Task: estimate the r2SCAN+rVV10 result for the band of the Si-O stretch of OH bonded to Si (mixed with the bend of OH bonded to Si; motion of the slab's own bonds; the higher in wavenumber of 2 such; one mode per cell) at the reacting site before the step O-H* + Si(nPr)(OMe)3 → O-Si(OMe)3* + C3H8 on amorphous SiO₂ surface model (OH coverage = 4.1 nm⁻²) (cell covering 1.5 square nanometres) (remark: not checked against measurements; one small patch, and a learned potential made the glass).
Answer: infrared intensity (per cell, field normal to the surface) 1.9 km/mol

Q: What does r2SCAN+rVV10 give for the band of the antisymmetric Mo-Cl stretch of Cl bonded to Mo (mixed with the motion of the slab's own bonds; 2 modes per cell) at the reacting site after the step Si-H* + MoOCl4 → Si-MoOCl3* + HCl on H/Si(100)-(2×1) at 1 ML coverage (one H on each dimerized Si) (cell covering 1.2 square nanometres) (remark: not checked against measurements; the product may have lower forms; less sure, as it couples to atoms that were held)?
A: The infrared intensity (per cell, field normal to the surface) is 2.9 km/mol.